Calculated properties

Crystal & Functional & Remark & Surface migration energy by the hopping mechanism, easiest direction [eV] & Ea for hopping along the second-fastest diffusion direction [eV] & E_exch, barrier for swapping with a top-layer atom [eV] \\
\hline
molybdenum adatom on copper (110) & RPBE & the same calculation in r2SCAN+rVV10 missed its lab check on barriers; the adatom is metastable, as it's lower once it enters or rearranges the surface; functionals disagree on its spin & 0.154 & 1.227 & 0.160 \\